compound  symmetry  system  theory  remark  magnetic moment per atom [μB/atom]
Co4Cu3Si  No. 139  -  r²SCAN-L  doubtful: it relaxed to a cell whose proportions differ from the given one's by over 8%  0.53
Co4Rh3Ni  No. 99  uniaxially strained by -0.75% along [110]  GAM  -  1.31
AuPt6Fe  No. 123  -  DFT (LDA)  -  0.52
Bi2Mn6P  No. 189  -  DFT (PBEsol)  doubtful: it relaxed to a cell whose proportions differ from the given one's by over 8%  1.73
Heusler InAu2Ce  -  -  hybrid DFT (HSE06)  -  0.25
Ni2Cu2Zn  R-3m  -  DFT (PBEsol)  -  0.15
cubic OsK2Br6  -  uniaxially strained by +2% along [111]  DFT (PBEsol)  -  0.22
CeZrSbO6  P312  -  hybrid DFT (HSE06)  -  0.11